DFT results

1. GaO3Y (space group Pm-3m, no. 221), lattice parameters set to LaGaO3 values: rSCAN mh* (harmonic average over directions) 0.824 m_0